Simulation summary

With HSE06 on r2SCAN geometries, we obtain for an In atom (bonded to 5 O; 3.25 Å from the defect) at interstitial H (charge -1; as a hydroxyl; nearest metals In at 2.6 Å, In at 2.7 Å, In at 2.7 Å, In at 2.8 Å and In at 2.9 Å) in amorphous form of In2O3 (remark: such values missed their lab check, which had only other elements; a learned potential made the glass; it may ionize in a larger cell; metals trap two of the electrons, and in HSE06 such forms are almost never as stable as charge +1; includes a lasting rearrangement of the glass) a C_Q (e²qQ/h) of ¹¹⁵In of 193 MHz. With DFT-HSE06, we obtain for a-In-Ga-Zn-O (In:Ga:Zn = 1:1:2) containing an H_i defect (electron chemical potential at the CBM, ½H2 as the reservoir) (remark: a learned potential made the glass; the activation energy is too high, to judge by measurements) a standard deviation over samples of the minimum E_form plus long-range migration barrier, charge state +1 of 0.10 eV. With DFT-r2SCAN, we obtain for strontium fluoride (Fm-3m) (cubic fluorite phase, [100] tensile loading, zero lateral and shear stresses) (remark: past the first instability in r2SCAN) a minimum acoustic wave modulus ρv_min² (17.5% strain in tension) of 9.8 GPa, a minimum acoustic wave modulus ρv_min² (27.5% strain in tension) of -9.8 GPa and a minimum acoustic wave modulus ρv_min² (42.5% strain in tension) of -32.9 GPa. Calculations on the gas-phase oxidative addition PtCl2(CO) + HBr → PtHBrCl2(CO) with r2SCAN-D4//ωB97X-D3(BJ) (remark: the same calculation in ωB97M-V missed its lab check on activation energies) yield a ΔH‡(298 K) relative to separated reactants on the singlet surface of -23.2 kJ/mol. With r2SCAN molecular dynamics, we obtain for the recoil ejection of S from the surface of clean Cu(110) surface after addition of 8.4 S/nm² (0.72 nm² slab at 0 K, outermost S with 4 bonds to substrate Cu, launched at 6.292 eV along the outward normal, single run) a normal component of the S kinetic energy after 96.49 fs of 0.52 eV and a normal component of the S kinetic energy after 133.91 fs of 0.27 eV. With DFT-r2SCAN, we obtain for Cl trapped at a vacancy in hafnium (P63/mmc) (Cl adjacent to 5 Hf, relative to the vacancy-free host and Cl2 gas) (remark: not checked against measurements) a heat of solution without zero-point correction of 0.64 eV and a zero-point-corrected energy of solution ΔE_sol of 0.68 eV. Calculations on an O atom (bonded to 4 In; 2.85 Å from the defect) at an O vacancy (charge 0; the missing O was bonded to 4 In; nearest metals In at 1.5 Å, In at 2.2 Å, In at 2.2 Å, In at 2.5 Å and In at 3.7 Å) in amorphous In-Ga oxide (In:Ga = 3:1) with DFT-r2SCAN (remark: not checked against measurements; a learned potential made the glass; with the core hole its sign may differ) yield an initial-state contribution to the O 1s binding energy shift from the average over O atoms in the defect-free film of 0.59 eV and an O 1s binding energy shift in the initial-state approximation, relative to the same atom without the defect of 0.30 eV. Calculations on RuCl adsorbed on the Al/Ru-terminated RuAl(110) surface with optB88-vdW//rev-vdW-DF2 (remark: the same calculation in rev-vdW-DF2 missed its lab check) yield a formation energy referenced to solid Ru and gas-phase HCl and H2 of -0.26 eV.